Computed values

Calculations on the C–Y complex (CO–YAl) in α-aluminum(III) oxide in #167 (charge +1, spin 1/2, about C1 symmetry, nucleus: Al with 6 O at 1.84 to 1.97 Å, 2.88 Å from the atom with the most spin) with DD-PBE0 on HSE06 geometries (remark: a lower, rearranged state exists) yield an aluminum-27 nuclear quadrupole coupling eQV_zz/h of 4.40 MHz and a Voronoi spin population of the atom of 0.006 electrons.
With harmonic transition-state theory on RPBE//rev-vdW-DF2, we obtain for the reaction Rh(C2H4)2(acac)* → Rh(C2H4)2* + acac* on Rh(111) precovered with 5.7 NH per nm² (1.57 nm² cell, acac: acetylacetonate) (remark: the barrier may be far too high, as the path may not begin at the reactant's lowest pose; may be too fast, as any rise to the separated fragments isn't counted; the reactant is unbound in this method, so this means little) a log10 of the rate constant of the forward reaction in s⁻¹ at 200 °C of -16.0, a log10 of the rate constant of the forward reaction in s⁻¹ at 300 °C of -11.2 and a log10 of the rate constant of the forward reaction in s⁻¹ at 400 °C of -7.8.
Calculations on an isolated Si adatom on Nb(110) with DFT-PBEsol (remark: the same calculation in r2SCAN+rVV10 missed its lab check on barriers) yield an adatom migration barrier for hopping in the most favorable direction of 0.543 eV.
With DFT (r2SCAN), we obtain for a single aluminum vacancy near the interface of fully strained Al₀.₂₅Ga₀.₇₅N on (0001)-oriented GaN (3.5 Å into the Al₀.₂₅Ga₀.₇₅N from interface 2, the N-face (000-1) of GaN against Al₀.₂₅Ga₀.₇₅N, site bonded to 4 N) (remark: one site in one model; the defect moves or rebonds away from this site; a broken-symmetry spin state; the same calculation in HSE06 missed its lab check) an effective correlation energy U (negative for negative-U behavior), charge state +2 of -0.35 eV and an effective correlation energy U (negative for negative-U behavior), charge state +1 of 0.03 eV.
Calculations on Mn interstitial in a-HfSiO₄ (average of the lowest-energy sites of the cells) with PBEsol on r2SCAN geometries (remark: not checked against measurements; a learned potential made the glass) yield a transition level ε(+2/+3) measured from the VBM of 0.91 eV and a transition level ε(0/+2) measured from the VBM of 2.96 eV.
With r2SCAN with a full core hole, we obtain for an O atom (neighbours Ga at 1.89 Å (which has 4 O), Ga at 1.97 Å (4 O), In at 2.20 Å (5 O); 1.97 Å from the defect) at an O vacancy (charge +2; the missing O was bonded to 1 In and 2 Ga; nearest metals Ga at 2.0 Å, In at 2.0 Å, Ga at 3.0 Å, Ga at 3.1 Å and Ga at 3.5 Å) in amorphous phase of In-Ga-Zn-O with 2:3:1 cation stoichiometry (smeared by 1 eV, energy axis anchored to the peak position measured for ZnO) (remark: not checked against measurements; a learned potential made the glass) an O K-edge σ_abs at peak 1 of 4 of 1.22 Mb, a σ_peak (O K-edge, 2nd of 4 peaks) of 0.70 Mb, an O K-edge absorption cross section at the 3rd of 4 peaks of 0.56 Mb and a peak absorption cross section σ_peak at the oxygen K edge (4th peak out of 4) of 0.47 Mb.
Calculations on the O atom (of those within 4 Å) whose 1s level changes most at an O vacancy (charge 0) in low-density amorphous InGaZnO₄ (4.75 g/cm³) with LAK with a full core hole on r2SCAN geometries (remark: such values missed their lab check; a learned potential made the glass; some sites aren't minima in HSE06; some sites include a lasting rearrangement of the glass) yield a ⟨E_onset⟩ of the O K edge (mean of 32 sites, σ_abs = 0.25 Mb, broadening 1 eV, aligned to exp. ZnO peak) of 531.29 eV, a lowest O K-edge XAS onset energy among 32 sites (at a cross section of 0.25 Mb, broadened by 1 eV, aligned to the experimental ZnO peak) of 530.21 eV, a maximum O K-edge absorption onset over 32 sites (cross-section threshold 0.25 Mb, 1 eV broadening, calibrated to the measured ZnO peak) of 532.47 eV, a spread (1 s.d.) of the X-ray absorption onset at the oxygen K edge among 32 sites of 0.48 eV, a mean E_onset at the O K edge (5 sites bonded to 2 In + 1 Ga, threshold 0.25 Mb, broadening 1 eV, calibrated to expt. ZnO peak) of 531.50 eV and a mean E_onset at the O K edge (5 sites bonded to 2 In + 1 Zn, threshold 0.25 Mb, broadening 1 eV, calibrated to expt. ZnO peak) of 530.86 eV.
Calculations on an O atom (bonded to 2 Ga and 1 Zn; to 2 Ga and 2 Zn without the defect; 3.10 Å from the defect) at interstitial H (charge -1; as H on metal; nearest metals Zn at 1.7 Å, Ga at 1.7 Å, Ga at 3.2 Å, Ga at 3.3 Å and Ga at 3.4 Å) in amorphous gallium zinc oxide with an atomic Ga:Zn ratio of 2:1 with DFT (r2SCAN) (remark: such values missed their lab check; a learned potential made the glass; usually not the lowest form at this charge; includes a lasting rearrangement of the glass) yield an oxygen-17 quadrupolar coupling C_Q of 4.73 MHz and an EFG asymmetry parameter η of 0.59.
With HSE06 on r2SCAN geometries, we obtain for N substituting for Si at the 90° Si-core basal Shockley partial in SiC (carborundum) in #186 (4H polytype, Burgers vector 1/3⟨1-100⟩, line along ⟨11-20⟩, glide plane (0001), core structure: glide set, with the single-period reconstruction, one defect per 12.3 Å of line) (remark: the same calculation in r2SCAN missed its lab check in Si; the clean core has a lower form, which was corrected for) a binding energy to the dislocation (positive = attractive) for a mid-gap Fermi level, charge state 0 at the core and +1 in the bulk of 3.18 eV, a dislocation binding energy of the defect with charge +1, positive if attractive of 2.73 eV, a dislocation binding energy of the defect with charge 0, positive if attractive of 3.44 eV and a dislocation binding energy of the defect with charge -1, positive if attractive of 3.73 eV.
Calculations on the band of the O-H stretch of hydrogen-bonded OH bonded to Si (the higher in wavenumber of 2 such; one mode per cell) at the reacting site before the step O-H* + SiMe3(OEt) → O-SiMe2(OEt)* + CH4 on amorphous SiO2 with 4.1 OH per nm² (1.5 nm² cell) with rev-vdW-DF2 (remark: not checked against measurements; one small patch, and a learned potential made the glass) yield an I_IR per cell (E ⊥ surface) of 11 km/mol.
With hybrid DFT (HSE06), we obtain for the B–vacancy complex (BMg–VMg) in MgO (magnesium monoxide) in #225 (charge 0, spin 1/2, about Cs symmetry, nucleus: O with 5 Mg at 2.13 to 2.23 Å, with the most spin) (remark: HSE06, which gave the structure, may spread the hole too far) a net p-electron spin within the atom's projector augmented-wave sphere of 0.620 electrons.
Calculations on one NH3 molecule in GeS₂ with an amorphous structure (at one supercell's bottleneck, with a closest H–S contact of 2.41 Å and its centre 2.59 Å from the nearest atom of the empty host) with transition-state theory on r2SCAN+rVV10 (remark: not checked against measurements; a learned potential made the glass; one of the path's saddles is unconfirmed, so the barrier may be too low; a lower path may be missing; uncertain by an order of magnitude or more; a real film may be far more permeable) yield a log10 permeability coefficient (mol m⁻¹ s⁻¹ Pa⁻¹) for that cell at 200 °C, dilute gas of -16.3 and a log10 permeability coefficient (mol m⁻¹ s⁻¹ Pa⁻¹) for that cell at 400 °C, dilute gas of -15.8.